Relaxed structures from a DFT study of Ta at the coincidence interface of Mo(110) with β-Si3N4(0001)

They can include metastable forms and reference structures, such as a clean host or a free molecule. Learned potentials proposed many of the starting structures, and made any amorphous part.

A slab (Mo90N64Si48Ta), relaxed in r2SCAN with the first 43 atoms held:
203
Lattice="0 7.7175 0 -13.6428 0 0 0 0 36.51" pbc="T T F"
N -2.222 1.028 15.489
N -11.529 1.501 15.456
N -6.637 1.457 15.515
Si -1.19 2.458 15.539
N -9.056 4.964 15.523
N -4.761 5.199 15.489
N -13.46 5.405 15.544
Si -8.401 1.648 15.637
Si -4.013 3.615 15.604
N -2.261 3.849 15.639
Si -1.586 5.47 15.646
Si -10.848 7.625 15.613
Si -7.99 6.339 15.655
N -9.079 0.025 15.752
Si -12.052 2.371 16.849
Si -2.784 0.249 16.934
Si -5.623 1.343 16.92
N -0.108 2.521 16.851
Si -5.175 6.053 16.932
N -4.514 7.683 16.855
N -8.998 2.539 17.006
N -4.45 2.666 16.996
N -11.335 4.028 17.02
Si -9.538 4.213 17.011
Si -12.49 5.491 16.966
N -6.906 6.341 17.044
N -11.491 6.929 17.059
N -2.11 6.243 17.164
Mo -10.009 7.399 18.808
Mo -0.08 2.378 18.908
Mo -10.734 2.497 18.911
Mo -8.019 2.453 18.875
Mo -2.741 2.455 18.899
Mo -0.84 5.131 18.929
Mo -3.559 5.167 18.913
Mo -12.633 7.645 18.93
Mo -7.268 7.608 18.887
Mo -5.392 2.706 18.978
Mo -6.336 5.132 18.998
Mo -1.684 7.586 19.049
Mo -4.545 7.692 19.109
Mo -11.815 4.852 19.179
Mo -9.018 5.067 19.243
Ta -0.047 1.055 6.562
N -2.32 4.284 6.603
N -9.247 0.083 6.688
Si -11.164 7.551 6.734
Si -0.727 3.523 6.767
N -4.91 5.327 6.843
N -1.713 7.647 6.803
N -6.725 1.467 6.919
N -9.175 4.977 6.925
N -11.774 1.442 7.038
Si -8.319 1.462 7.148
Si -3.951 4.065 7.089
N -0.039 5.121 7.112
Si -1.602 5.884 7.122
Si -8.395 6.365 7.145
N -4.576 0.061 8.188
Si -5.633 1.49 8.193
N -4.424 2.85 8.24
Si -5.372 6.157 8.21
Si -2.833 0.047 8.322
N -0.245 2.465 8.267
N -11.401 3.95 8.322
Si -9.628 4.124 8.283
N -7.136 6.413 8.342
N -11.483 6.747 8.346
Si -12.021 2.365 8.418
N -8.995 2.464 8.369
Si -12.476 5.317 8.37
N -2.3 6.17 8.644
N -2.264 0.976 9.706
N -6.59 1.53 9.743
N -4.9 5.261 9.732
N -9.123 0.036 9.755
N -11.62 1.455 9.82
Si -8.37 1.655 9.814
Si -1.261 2.399 9.75
Si -4.07 3.691 9.767
N -2.289 3.801 9.788
N -9.117 4.904 9.802
Si -8.079 6.326 9.829
Si -10.896 7.563 9.775
N -13.449 5.318 9.855
Si -1.574 5.388 9.941
N -4.572 0.004 11.17
Si -2.814 0.171 11.197
Si -5.615 1.437 11.184
Si -12.122 2.295 11.24
N -0.251 2.413 11.189
N -4.543 2.836 11.207
N -11.399 3.899 11.25
Si -9.632 4.082 11.241
Si -5.313 6.114 11.189
N -11.378 6.736 11.248
N -8.869 2.488 11.255
Si -12.436 5.324 11.269
N -7.074 6.323 11.25
N -2.068 6.297 11.327
N -2.288 1.024 12.628
N -6.601 1.467 12.642
Si -1.237 2.443 12.643
N -4.821 5.254 12.635
N -9.092 0.036 12.719
N -11.609 1.448 12.656
Si -8.363 1.642 12.701
Si -4.039 3.67 12.668
N -2.276 3.861 12.692
N -9.105 4.918 12.679
N -13.428 5.351 12.712
Si -8.048 6.331 12.714
Si -10.849 7.574 12.695
Si -1.558 5.468 12.757
N -4.566 0 14.098
Si -2.807 0.192 14.08
Si -5.612 1.426 14.083
Si -12.103 2.327 14.063
N -8.86 2.485 14.145
N -0.226 2.45 14.061
N -4.526 2.811 14.109
N -11.381 3.934 14.149
Si -9.604 4.09 14.129
Si -12.421 5.355 14.134
Si -5.285 6.1 14.088
N -7.044 6.317 14.148
N -2.081 6.308 14.18
N -11.356 6.758 14.158
Mo -11.742 1.157 21.086
Mo -9.006 1.201 21.109
Mo -1.76 3.775 21.105
Mo -13.569 6.317 21.148
Mo -6.295 1.24 21.183
Mo -3.563 1.244 21.162
Mo -0.848 1.192 21.208
Mo -12.67 3.709 21.193
Mo -7.191 3.769 21.232
Mo -4.476 3.813 21.184
Mo -10.842 6.346 21.191
Mo -2.663 6.337 21.179
Mo -8.095 6.413 21.232
Mo -5.405 6.36 21.187
Mo -9.904 3.725 21.252
Mo -13.575 2.463 23.394
Mo -10.842 2.467 23.404
Mo -8.108 2.478 23.422
Mo -5.375 2.491 23.407
Mo -2.658 2.496 23.402
Mo -0.837 5.049 23.394
Mo -11.761 5.053 23.41
Mo -9.031 5.062 23.43
Mo -6.301 5.057 23.419
Mo -3.566 5.065 23.401
Mo -12.657 7.617 23.406
Mo -9.945 7.635 23.399
Mo -7.207 7.641 23.4
Mo -4.475 7.638 23.413
Mo -1.749 7.63 23.392
Mo -11.757 1.193 25.629
Mo -9.026 1.197 25.642
Mo -6.296 1.203 25.641
Mo -3.565 1.2 25.629
Mo -0.839 1.198 25.624
Mo -12.664 3.766 25.632
Mo -9.937 3.767 25.634
Mo -7.205 3.772 25.643
Mo -4.476 3.775 25.641
Mo -1.747 3.769 25.627
Mo -13.576 6.341 25.63
Mo -10.846 6.343 25.643
Mo -8.118 6.347 25.645
Mo -2.656 6.343 25.633
Mo -5.386 6.351 25.639
Mo -13.575 2.482 27.871
Mo -10.848 2.485 27.879
Mo -8.12 2.484 27.879
Mo -5.385 2.483 27.878
Mo -2.657 2.482 27.873
Mo -11.758 5.055 27.873
Mo -9.026 5.059 27.882
Mo -6.297 5.056 27.88
Mo -3.568 5.055 27.875
Mo -0.84 5.055 27.875
Mo -12.667 7.629 27.875
Mo -9.94 7.629 27.878
Mo -7.208 7.631 27.881
Mo -4.479 7.627 27.877
Mo -1.751 7.628 27.874
Mo -11.76 1.198 30.003
Mo -9.03 1.199 30.005
Mo -6.298 1.196 30.003
Mo -3.566 1.198 30.005
Mo -0.841 1.198 30.003
Mo -12.665 3.77 30.005
Mo -9.941 3.769 30.005
Mo -7.206 3.771 30.004
Mo -4.474 3.77 30.003
Mo -1.746 3.77 29.999
Mo -13.576 6.341 30.002
Mo -10.848 6.344 30.007
Mo -8.121 6.34 30.005
Mo -5.388 6.343 30.004
Mo -2.659 6.344 30.001

A slab (Mo90N64Si48Ta, net moment 1 μB), relaxed in r2SCAN with the first 43 atoms held:
203
Lattice="0 7.7175 0 -13.6428 0 0 0 0 36.51" pbc="T T F"
N -2.222 1.028 15.489
N -11.529 1.501 15.456
N -6.637 1.457 15.515
Si -1.19 2.458 15.539
N -9.056 4.964 15.523
N -4.761 5.199 15.489
N -13.46 5.405 15.544
Si -8.401 1.648 15.637
Si -4.013 3.615 15.604
N -2.261 3.849 15.639
Si -1.586 5.47 15.646
Si -10.848 7.625 15.613
Si -7.99 6.339 15.655
N -9.079 0.025 15.752
Si -12.052 2.371 16.849
Si -2.784 0.249 16.934
Si -5.623 1.343 16.92
N -0.108 2.521 16.851
Si -5.175 6.053 16.932
N -4.514 7.683 16.855
N -8.998 2.539 17.006
N -4.45 2.666 16.996
N -11.335 4.028 17.02
Si -9.538 4.213 17.011
Si -12.49 5.491 16.966
N -6.906 6.341 17.044
N -11.491 6.929 17.059
N -2.11 6.243 17.164
Mo -10.009 7.399 18.808
Mo -0.08 2.378 18.908
Mo -10.734 2.497 18.911
Mo -8.019 2.453 18.875
Mo -2.741 2.455 18.899
Mo -0.84 5.131 18.929
Mo -3.559 5.167 18.913
Mo -12.633 7.645 18.93
Mo -7.268 7.608 18.887
Mo -5.392 2.706 18.978
Mo -6.336 5.132 18.998
Mo -1.684 7.586 19.049
Mo -4.545 7.692 19.109
Mo -11.815 4.852 19.179
Mo -9.018 5.067 19.243
Ta -0.035 1.014 6.533
N -2.314 4.272 6.611
N -9.246 0.083 6.69
Si -11.156 7.562 6.742
Si -0.715 3.509 6.781
N -4.907 5.319 6.846
N -1.728 7.64 6.798
N -6.723 1.462 6.921
N -9.175 4.976 6.926
N -11.769 1.445 7.04
Si -8.317 1.462 7.149
Si -3.945 4.058 7.092
N -0.036 5.121 7.11
Si -1.603 5.876 7.121
Si -8.394 6.363 7.145
N -4.575 0.056 8.191
Si -5.63 1.485 8.194
N -4.423 2.845 8.244
Si -5.37 6.153 8.21
Si -2.829 0.04 8.315
N -0.244 2.48 8.273
N -11.4 3.95 8.325
Si -9.629 4.123 8.283
N -7.135 6.411 8.343
N -11.478 6.746 8.346
Si -12.031 2.367 8.415
N -8.991 2.465 8.37
Si -12.475 5.317 8.368
N -2.3 6.164 8.645
N -2.262 0.972 9.703
N -6.589 1.527 9.745
Si -1.259 2.398 9.746
N -4.9 5.258 9.734
N -9.122 0.036 9.757
N -11.623 1.455 9.819
Si -8.368 1.655 9.813
Si -4.069 3.689 9.769
N -2.29 3.798 9.797
N -9.116 4.903 9.803
Si -8.079 6.325 9.828
Si -10.896 7.566 9.774
N -13.448 5.319 9.856
Si -1.574 5.385 9.941
N -4.571 0.003 11.173
Si -2.812 0.17 11.193
Si -5.614 1.434 11.184
Si -12.123 2.294 11.238
N -0.251 2.412 11.19
N -4.543 2.834 11.21
Si -9.632 4.081 11.24
Si -5.312 6.113 11.188
N -11.377 6.736 11.249
N -8.868 2.487 11.256
N -11.399 3.899 11.254
Si -12.435 5.324 11.268
N -7.074 6.322 11.252
N -2.068 6.295 11.328
N -2.288 1.023 12.628
N -6.601 1.465 12.644
Si -1.237 2.442 12.642
N -4.821 5.253 12.636
N -9.091 0.035 12.723
N -11.608 1.448 12.657
Si -8.363 1.642 12.701
Si -4.039 3.669 12.668
N -2.276 3.86 12.697
N -9.105 4.918 12.68
N -13.428 5.351 12.713
Si -8.048 6.331 12.714
Si -10.849 7.574 12.694
Si -1.558 5.467 12.757
N -4.565 0 14.101
Si -2.807 0.192 14.078
Si -5.612 1.426 14.082
Si -12.104 2.327 14.061
N -0.226 2.45 14.063
N -8.86 2.485 14.147
N -4.526 2.811 14.111
Si -9.604 4.089 14.128
Si -12.421 5.355 14.132
Si -5.286 6.1 14.087
N -7.044 6.317 14.149
N -11.38 3.933 14.152
N -2.08 6.308 14.182
N -11.355 6.758 14.159
Mo -11.742 1.157 21.085
Mo -9.005 1.201 21.11
Mo -1.759 3.775 21.105
Mo -13.569 6.317 21.148
Mo -6.295 1.24 21.183
Mo -3.563 1.244 21.162
Mo -0.848 1.192 21.208
Mo -12.669 3.709 21.193
Mo -7.19 3.769 21.232
Mo -4.475 3.813 21.184
Mo -10.841 6.346 21.191
Mo -2.662 6.338 21.179
Mo -8.094 6.413 21.231
Mo -5.405 6.36 21.187
Mo -9.903 3.724 21.252
Mo -13.574 2.463 23.394
Mo -10.841 2.467 23.404
Mo -8.108 2.478 23.422
Mo -5.374 2.491 23.407
Mo -2.657 2.497 23.402
Mo -0.837 5.049 23.394
Mo -11.76 5.053 23.41
Mo -9.03 5.062 23.431
Mo -6.3 5.057 23.419
Mo -3.566 5.065 23.401
Mo -12.656 7.617 23.407
Mo -9.944 7.635 23.399
Mo -7.206 7.641 23.4
Mo -4.474 7.638 23.413
Mo -1.749 7.631 23.392
Mo -11.756 1.194 25.629
Mo -9.025 1.198 25.642
Mo -6.295 1.203 25.641
Mo -3.564 1.201 25.629
Mo -0.838 1.198 25.624
Mo -12.663 3.767 25.632
Mo -9.936 3.768 25.634
Mo -7.204 3.773 25.643
Mo -4.475 3.775 25.641
Mo -1.747 3.77 25.627
Mo -13.575 6.342 25.63
Mo -10.845 6.344 25.643
Mo -8.117 6.348 25.645
Mo -2.655 6.344 25.633
Mo -5.385 6.352 25.639
Mo -13.574 2.483 27.871
Mo -10.846 2.486 27.879
Mo -8.119 2.485 27.879
Mo -5.384 2.483 27.879
Mo -2.656 2.483 27.873
Mo -11.757 5.055 27.874
Mo -9.025 5.06 27.883
Mo -6.296 5.057 27.88
Mo -3.567 5.056 27.875
Mo -0.839 5.056 27.875
Mo -12.666 7.63 27.875
Mo -9.939 7.629 27.878
Mo -7.207 7.632 27.881
Mo -4.478 7.628 27.877
Mo -1.75 7.628 27.874
Mo -11.759 1.199 30.003
Mo -9.028 1.2 30.006
Mo -6.296 1.196 30.003
Mo -3.565 1.199 30.005
Mo -0.84 1.199 30.003
Mo -12.663 3.771 30.005
Mo -9.94 3.769 30.005
Mo -7.205 3.772 30.004
Mo -4.473 3.771 30.003
Mo -1.745 3.771 29.999
Mo -13.575 6.342 30.002
Mo -10.847 6.345 30.007
Mo -8.12 6.341 30.005
Mo -5.386 6.344 30.004
Mo -2.658 6.345 30.001
